* amorphous WO3 with 4.1 OH per nm² (a model of tungsten's native oxide), carrying the product of O-H* + Ru(acac)3 → O-Ru(acac)2* + Hacac, H2 adsorbed, lateral cell area: 1.46 nm²: r²SCAN+rVV10 (remark: one patch of a glass that a learned potential made; the precursor's own reaction is doubtful) closest approach of the molecule's H to any surface O atom 2.55 Å, net Bader charge of the adsorbed molecule 0.00 e
* bare Pt(111) slab, H2O adsorbed on a full inhibitor layer of acetic acid (bound by AcOH → C2H3O2* + ½ H2; 7.2 per nm²), lateral cell area: 1.67 nm²: r²SCAN+rVV10 (remark: includes a rearrangement of the surface) closest approach of the molecule's H to any surface O atom 1.75 Å, net Bader charge of the adsorbed molecule -0.02 e
* amorphous MoO3 with 4.1 OH per nm² (a model of molybdenum's native oxide), carrying the product of O-H* + Ru(tmm)(CO)3 → O-Ru(CO)3(tmm·H)*, H2 adsorbed, lateral cell area: 1.46 nm²: r²SCAN+rVV10 (remark: one patch of a glass that a learned potential made) closest approach of the molecule's H to any surface O atom 2.76 Å, net Bader charge of the adsorbed molecule 0.01 e
* amorphous SiO2 with 4.1 OH per nm², dicarbonyl(cyclopentadienyl)(ethyl)ruthenium adsorbed on a full inhibitor layer of bis(dimethylamino)dimethylsilane (bound by SiMe2(NMe2)2 + H* → SiC4H12N* + C2H7N; 2.1 per nm²), 1.45 nm² cell: r²SCAN+rVV10 (remark: one patch of a glass that a learned potential made; the slab has a lower form) closest approach of the molecule's H to any surface O atom 2.47 Å, height of the precursor Ru atom above the topmost heavy atom of the undisturbed layer 1.4 Å, net Bader charge of the adsorbed molecule -0.01 e